Computed values

We ran HISS on the •Ga≡N3 defect near the SiO2/GaN(1-100) interface (0.6 Å into the GaN from interface 1, Fermi level at the VBM of GaN, against H2 molecules) (remark: one site in one model; not checked against measurements) and found that its formation energy from the H-passivated site (charge +1) is -2.10 eV, its formation energy from the H-passivated site (charge 0) is 1.19 eV and its formation energy from the H-passivated site (charge -1) is 5.50 eV.
When O_i diffusion in IrAl intermetallic (space group Pm-3m, #221) (at 1 bar O2, assuming a dilute solution and no compound formation) is calculated with PBEsol + harmonic transition-state theory on rescaled r2SCAN geometries and vibrations (remark: not checked against measurements; the real crystal is probably full of vacancies, unlike this ideal one), the log10 of the permeability in atoms/(m s) (100 °C) is 2.4, the log10 of the permeability in atoms/(m s) (400 °C) is 9.3 and the log10 of the permeability in atoms/(m s) (800 °C) is 12.5.